Calculated properties

cubic CaCu₄In (F4̄3m) (r2SCAN structure) was studied in DFT (PBEsol), where its ρλ at constant λ equals 11.7 ×10⁻¹⁶ Ω m².